First-principles data

We ran GGA-PBEsol on Mg3Y2Hf (space group P4/mmm) and found that its mean atomic volume is 24.4 Å^3/atom.